{"compound": "MgPd2Ga2", "space_group": "C2/c, no. 15", "method": "r2SCAN meta-GGA", "atomic volume [Å^3/atom]": 16}